DFT results

The (11-20) surface of AsP [R3m] (5.4 Å film) was studied in PBE (remark: doubtful: it includes the strain energy of another functional's geometry), where its surface energy equals 0.5 J/m2.

Within PBEsol, the IrSbTe(100) surface [Pca21] (t_film = 9.6 Å) is found to have a surface energy of 1.2 J/m2.

A (110)-oriented surface of CsRbCl2 (cesium rubidium chloride) [P4/mmm] (t_film = 6.7 Å) was studied in PBE+D3(BJ) (remark: doubtful: it includes the strain energy of another functional's geometry), where its surface energy equals 0.2 J/m2.

Within PBEsol, the gamma TiAl(101) surface (t_film = 11.5 Å) is found to have a surface energy of 1.9 J/m2.

A (11-20)-oriented surface of ZnSnN2 (zinc tin nitride) [P-6m2] (t_film = 7.4 Å) was studied in PBE, where its surface energy equals 0.9 J/m2.

the Ti2ZrCN2(110) surface [I4/mmm] (t_film = 4.4 Å) was studied in PBEsol, where its surface energy equals 1.5 J/m2.

the Al2BAs3(11-20) surface [P3m1] (t_film = 3.8 Å) was studied in PBE (remark: doubtful: it includes the strain energy of another functional's geometry), where its surface energy equals 0.4 J/m2.

Within LAK, the (11-20) surface of InAl4P3As2 [R3m] (8.0 Å film) (remark: doubtful: it includes the strain energy of another functional's geometry) is found to have a surface energy of 0.9 J/m2.